Simulation summary

PBEsol on HSE06 geometries gives C on O's site next to Zr on Hf's site in HfO2 (space group Pca21) (charge -1, spin 1/2, on the O site with 4 Hf at a mean 2.18 Å, about C1 symmetry, nucleus: Hf with 7 O at 2.04 to 2.25 Å, 4.22 Å from the atom with the most spin) (remark: this charge is never the stable one; the electron may be partly the host's own) a ∫(ρ↑ − ρ↓) dV over the atom's Voronoi cell of 0.006 electrons.

HSE06 ΔSCF on r2SCAN+rVV10 geometries predicts that an O atom (in C6H18N3O3Zr; bonded to H and O; donating an H bond to O) of the adsorbed product of the step O-Zr(NMe2)3* + O3 → O-Zr(NMe2)2(NMeCH2-OOOH)* (earlier: Zr(NMe2)4 binds at O-H and loses NMe2 as HNMe2) on silanol-terminated SiO₂ (α-cristobalite, (101) face) with 4.9 single ≡Si–OH sites per nm² (coverage = 0.61/nm2) (remark: its lab check passed, but had no case like this; the product may have lower forms; less sure, as electrons probably drifted into a level that the hole pulls down) has an O 1s BE (vs. E_vac of the adsorbate-free surface, one-point calibration to experiment) of 539.48 eV and an O 1s chemical shift referenced to the substrate's own O 1s line of 1.53 eV.

RPBE//PBE0-D3(BJ) predicts that the gas-phase reaction CH2CCHCHCHCCH → CHCCHCCHCCH + H2 (remark: the same calculation in ωB97M-V missed its lab check on main-group barriers) has a ΔH‡ at 298 K for one step of 332.7 kJ mol⁻¹.

HSE predicts that the Os_Ga defect in GaP (gallium phosphide) (charge 0, spin 1/2, about C3v symmetry, nucleus: Ga with 4 P at 2.36 to 2.40 Å, 3.82 Å from the atom with the most spin, mean of 6 alike) (remark: the isotropic part lacks core polarization) has a Fermi contact term for ⁶⁹Ga of 22.1 MHz and an axial hyperfine coupling constant b of ⁶⁹Ga (with A∥ = a + 2b) of 1.14 MHz.

HSE06 on r2SCAN geometries predicts that Zn2SnO4 (P4122) with Ta on 12.5% of the Sn sites (1.5×10²¹ cm⁻³) (periodic array of neutral dopants, at the undoped r2SCAN lattice, no spin-orbit coupling) (remark: not checked against measurements) has a penetration of the Fermi level into the conduction band of 1.341 eV.

harmonic transition-state theory on r2SCAN+rVV10//rev-vdW-DF2 gives adsorbed CH₃OH → adsorbed CH₃O + adsorbed H on Ru(101̄5) bearing 1.2 adsorbed chd per nm² (1.69 nm² cell, chd: 1,3-cyclohexadiene) (remark: the same calculation in rev-vdW-DF2 missed its lab check on clean surfaces' barriers) a 200 °C forward rate constant, log10(k/s⁻¹) of 8.7, a 300 °C forward rate constant, log10(k/s⁻¹) of 9.4, a 400 °C forward rate constant, log10(k/s⁻¹) of 10.0 and a log₁₀(k_−1/s⁻¹), reverse step, per site with θ = 1 for each reacting adsorbate, T = 300 °C of 0.0.

r2SCAN+rVV10 on r2SCAN geometries predicts that a single interstitial Ag atom in a-La₂Si₂O₇ (charge state q = +1, electron chemical potential at midgap, average over the cells' most stable sites) (remark: not checked against measurements; a learned potential made the glass; the glass settled further in some cells) has an E_sol vs. bulk Ag of 0.92 eV and an insertion energy relative to an isolated Ag atom of -2.25 eV.

optB86b-vdW on r2SCAN geometries predicts that Hf migration by the vacancy mechanism in TaN (space group P-6m2) (on Ta's site, paired with a vacancy of Ta) (remark: not checked against measurements; activation energies built on it missed their lab check) has a migration barrier within the (001) plane of 3.77 eV, an upper bound on the barrier to 3D long-range migration, E_m of 3.94 eV and a peak energy of the highest impurity–vacancy exchange step, measured from the most strongly bound impurity–vacancy pair of 3.01 eV.

r2SCAN molecular dynamics gives the recoil ejection of F from the surface of initially bare Al(100), then modified (added F: 25.1 per nm²) (kick along the outward normal to the F atom, which has 2 F-Al bonds to the surface and is outermost, 1.27 nm² cell at 0 K, one trajectory after a recoil of 9.64 eV) (remark: the fragment may still share charge with the slab where its flight was stopped) a maximum restoring force F_max on F of 4.46 eV/Å, a height gained by the fluorine atom at the force maximum of 0.71 Å, an outgoing angle θ_out measured from the normal as the F gets clear of the surface of 0 °, a surface-parallel component of the F kinetic energy at escape of 0.00 eV, a kinetic energy E_k of the slab as the fluorine atom comes free of the surface of 0.83 eV and a maximum substrate atom displacement at the moment of F escape of 0.44 Å.

rev-vdW-DF2 gives atomic iodine adsorbed on the Si-terminated (110) surface of Mo₃Si with 3.7 preadsorbed PF₃ per nm² (1.35 nm² surface supercell) a shortest I–Si bond length between adsorbate and surface of 2.76 Å and a shortest I–Mo bond length between adsorbate and surface of 2.91 Å.

optB88-vdW//rev-vdW-DF2 predicts that the reaction CH3CH2I* → CH3CHI* + H* on Mo(110) precovered with 1.7 C6H6 per nm² (1.75 nm² cell) (remark: the same calculation in rev-vdW-DF2 missed its lab check on clean surfaces' barriers; only an estimate, as no saddle converged; a reactant or product has no intact minimum; further bonds break past the saddle) has an activation barrier relative to the adsorbed reactant of 0.26 eV.

r²SCAN gives an O atom (bonded to 2 Ga and 1 Zn; 3.19 Å from the defect) at interstitial H (charge -1; as H on metal; nearest metals Zn at 1.6 Å, Ga at 1.7 Å, Ga at 3.0 Å, Ga at 3.1 Å and Ga at 3.6 Å) in amorphous ternary oxide containing gallium and zinc in a mole ratio of 5 to 1 (remark: not checked against measurements; a learned potential made the glass; usually not the lowest form at this charge; without the cell's charged background, about 0.2 eV higher per unit of positive charge; with the core hole its sign may differ) an initial-state O 1s core-level binding energy shift relative to the O average in the defect-free film of -0.52 eV and an O 1s binding energy shift without final-state effects, relative to the same atom in the absence of the defect of 0.00 eV.